r2SCAN meta-GGA predicts that Cu_Rh⁰ in Rh₂Cu (P3̄m1) (supercell size: 27 atoms) has a density of states within about 0.4 eV of the Fermi energy of 1.149 states/eV per atom.